DFT results

Sb3 Si1 V2 (space group P-4m2, no. 115), at the lattice parameters of Ti2SiSb3; HSE06; calculated electronic band gap 0.0 eV
Fe1 La1 O3 (space group Imma, no. 74); HSE06 (remark: doubtful); calculated electronic band gap 1.8 eV
Ba2Zn3 (space group C2/m); HSE06; calculated electronic band gap 0.0 eV
VCoGe (space group F-43m); CAM-B3LYP; calculated electronic band gap 4.1 eV
Al1 B4 N5 (space group R3m, no. 160), +0.5% equibiaxial strain in (0001); HSE06; calculated electronic band gap 4.3 eV
ordered Cs1.5Na1.5P (space group R-3m, no. 166); SCAN0; calculated electronic band gap 1.7 eV
NiCN2 (space group R-3m), -1.5% biaxial strain in the (0001) plane; PBEsol (remark: doubtful: the gap is so narrow that the bands may be crossed or inverted); calculated electronic band gap 0.1 eV
Sr4SSe3 (space group R-3m); GW (G0W0 from r2SCAN); calculated electronic band gap 3.7 eV
ZnCd3As4O14 (space group C2); PBEsol (remark: doubtful: two programs disagree under PBEsol); calculated electronic band gap 1.8 eV
ordered Ti2In0.5Ga0.5 (space group C2/m, no. 12); MS-B86bl; calculated electronic band gap 0.0 eV
Al3 As2 N1 (space group I-4m2, no. 119), under uniaxial strain of +1.5% in the [110] direction; HSE06; calculated electronic band gap 1.0 eV
Ba2CaRuS6 (space group I4/m); HSE06 (remark: doubtful); calculated electronic band gap 1.4 eV
ordered Cd0.4Zn0.6S0.2Se0.8 (space group Cm, no. 8); HSE06; calculated electronic band gap 2.0 eV
Hf1 N2 O1 Ti1 (space group I4mm, no. 107), +0.8% equibiaxial strain in (110); HSE06; calculated electronic band gap 2.1 eV
Nb2 O5 (space group P2_1/m, no. 11); HSE06+D3(BJ); calculated electronic band gap 4.1 eV; vs measured: Nb2 O5 (amorphous): band gap 3.4 eV
La1 O6 Ta1 Zr1 (space group P-31c, no. 163), at the lattice parameters of LaTiTaO6; PBEsol; calculated electronic band gap 4.1 eV
B2 H2 O3 Sn1 (space group P31m, no. 157), at the lattice parameters of SnB2O3F2; RS-DDH+SOC; calculated electronic band gap 4.3 eV
Ga1 Li1 Pd1 Zr1 (space group F-43m, no. 216), at the lattice parameters of LiZrPdAl; HSE06; calculated electronic band gap 1.1 eV
F2 H3 (space group P1, no. 1), at a pressure of 4.5 GPa; DD-r2SCANH; calculated electronic band gap 14.8 eV
C2 F6 O3 (space group P-1, no. 2); HSE06+D3(BJ); calculated electronic band gap 7.8 eV
Ir6 W1 Zr1 (space group P4/mmm, no. 123), at the lattice parameters of TaWIr6; WC; calculated electronic band gap 0.0 eV
Be1 Bi4 Cd1 Si2 (space group I-4, no. 82); PBEsol; calculated electronic band gap 0.0 eV
Mn1 O1 Zr3 (space group Pm-3m, no. 221), under uniaxial strain of -3% in the [110] direction; PBEsol+U; calculated electronic band gap 0.0 eV
Hf1 Sn1 Te4 (space group C2/m, no. 12); HSE06+D3(BJ); calculated electronic band gap 0.0 eV